Calculated properties

Si vacancy with added H near the interface of nitrided SiO2 on 4H-SiC(11-20), 4H-SiC side, 2.2 Å from interface no. 1 / HSE06 hybrid DFT (remark: one site in one model; this method missed its lab check) / C-13 Fermi contact hyperfine constant A_iso of the most spin-polarized atom, charge state -1 58.9 MHz